Formula & Case & Theory & Remark & Summed infrared intensity of their stretches (before the step, field normal to the surface) [km/mol] \\
\hline
α-cristobalite SiO2(101) with 4.9 single silanols per nm² & those unreacted O-H bonds that were held in place (5 per cell) around the step O-SiMe3* + SiH(NMe2)3 → O-SiH(NMe2)2* + SiMe3(NMe2) (earlier: SiMe3(NMe2) binds at O-H and loses NMe2 as HNMe2), 1.6 nm² cell & finite-field PBEsol & not checked against measurements; each bond is taken as a local mode & 21 \\